DFT results

Crystal; Symmetry; System; Theory; Effective mass of electrons [mₑ]; lab value
cubic MoZnBa2O6; #225; -; GLLB-SC; 1.96; -
ordered Bi2S1.5Te1.5; -; 2D sheet, uniaxial strain εyy = +1%, y in-plane and ⊥ shortest lattice vector; DFT (LDA); 0.11; -
orthorhombic Zr2YKO6; #38; -; DFT (PBEsol); 1.14; -
ZnO; -; -; TPSS; 0.16; electron mass 0.27 m_e (wurtzite)
trigonal Ge3N4; #159; +2% isotropic strain within the (0001) plane; DFT (LDA); 0.25; -
WTe2; -; 2D sheet, +3% uniaxial strain along the shortest lattice vector, other dimensions fixed; DFT (PBE); 0.29; -
Hf2N2O; C2/c; -3% biaxial strain in the (001) plane; DFT (r2SCAN); 0.74; -
trigonal Zn2MgO3; #156; (10-10) in-plane biaxial strain of -4.5%, no out-of-plane cell relaxation; DFT (PBE); 0.25; -